Computed values

r²SCAN run on trigonal TaTiC (space group P31m, no. 157) finished: E_form = -0.68 eV per atom
r²SCAN run on orthorhombic Ti3Ge2Si4 (space group C222, no. 21) finished: DOS near EF (about ±0.2 eV) = 0.397 states/eV per atom
HSE06 run on monoclinic Sr6Bi3IBr2 (space group C2/m, no. 12), +4.5% biaxial strain in the (001) plane finished: calculated direct band gap = 1.378 eV, E_strain = 21.43 meV per atom, average in-plane stress (σxx + σyy)/2 (tensile > 0) = 1.836 GPa
LDA (VWN) run on 1T-TaSe2 (space group P-3m1), +1.6% uniaxial strain along [11-20] finished: DOS near EF (about ±0.2 eV) = 0.560 states/eV per atom, mean carrier speed at the Fermi energy = 4.901 10⁵ m/s
GLLB-SC run on monoclinic ordered Mg0.25Cd0.75Se0.25Te0.5S0.25 (space group Pm, no. 6) finished: harmonic mean of the directional hole effective masses = 0.336 m_e
MACE-MPA-0 (machine-learned potential) run on tetragonal ordered CdSn0.5Si0.5Bi2 (space group I-42m, no. 121) finished: incompressibility = 30 GPa
HSE06 run on Zr4InAl (space group P-6m2) finished: calculated VBM–CBM gap = 0.00 eV
SCAN+rVV10 run on tetragonal CoAgNi4Ga2 (space group I4/mmm, no. 139) finished: magnetization M = 0.27 μB per atom
BEEF-vdW run on orthorhombic HfPd3Au2 (space group Cmmm, no. 65) finished: DOS near EF (about ±0.2 eV) = 0.318 states/eV per atom
HSE12s+SOC run on cubic ordered Nb3Te0.5Se0.5 (space group Pm-3, no. 200) finished: volume per atom = 17.3 Å³ per atom
r²SCAN run on trigonal Na3AgLi2Sb2 (space group P3m1, no. 156) finished: E_form = -0.52 eV per atom
HSE06 run on orthorhombic Mg2ZnS2Se (space group Cmc21, no. 36) finished: calculated VBM–CBM gap = 3.78 eV
PBEsol run on monoclinic MgGa2 (space group C2/c, no. 15) finished: crystal density = 4.953 g/cc, avg. NN distance rNN = 2.851 Å, a-axis length = 8.726 Å, lattice parameter b = 5.069 Å, unit cell dimension c = 6.542 Å, lattice angle β of the conventional cell = 130.6 degrees
r2SCAN+D3(BJ) run on monoclinic Sr2HgO2Br2 (space group C2/m, no. 12) finished: CBM effective mass = 0.49 m_e
LDA run on rhombohedral ordered Cd0.25Hg0.25Zn0.5S (space group R3m, no. 160) finished: E_form = -0.67 eV per atom
r²SCAN run on tetragonal ScMn2Si2 (space group I4/mmm, no. 139) (remark: doubtful) finished: lowest zone-center optical phonon frequency (negative if imaginary) = 192.1 1/cm
PBEsol run on orthorhombic ordered MoAs0.5P0.5 (space group Imm2, no. 44) finished: ν_VRH = 0.299, longitudinal acoustic velocity (polycrystalline average) = 6.575 km s⁻¹, vt (polycrystal) = 3.520 km s⁻¹, elastic-constant Debye temperature TD = 474.4 K
r²SCAN run on orthorhombic Ca2PtAu5Al4 (space group Cmmm, no. 65) finished: average distance d_avg from Au to the 8 nearest atoms = 2.743 Å
SevenNet-0 (machine-learned potential) run on tetragonal MnCuAl (space group P4/nmm, no. 129) finished: lowest zone-center optical phonon frequency (negative if imaginary) = 130.9 1/cm
DD-RSH-CAM run on orthorhombic Ca2GeO4 (space group Pbam, no. 55) finished: calculated direct band gap = 6.336 eV
HSE06 run on monoclinic CsSnFBr2 (space group P21/m, no. 11), at 3 GPa (remark: without LO-TO splitting) finished: ω_max(Γ) = 449 1/cm
PET-OMAD-S (machine-learned potential) run on Al5InAs6 (space group P-31m) finished: vt (polycrystal) = 2.098 km s⁻¹, elastic-constant Debye temperature TD = 264.5 K
AM05 run on monoclinic ordered ZnSnSe1.5Te0.5 (space group Cm, no. 8) finished: E_form = -0.34 eV per atom
r²SCAN run on orthorhombic ordered In0.5Al0.5BP2 (space group Pmm2, no. 25) finished: a-axis length = 3.536 Å, lattice parameter b = 7.080 Å, unit cell dimension c = 5.383 Å, crystal density = 3.541 g/cc, avg. NN distance rNN = 2.147 Å, average distance d_avg from P to the 2 nearest atoms = 2.071 Å